compound	space group	theory	theoretical minimum vertical band gap [eV]
ordered MoSe0.5Te1.5	P3m1	HSE06@PBE	1.370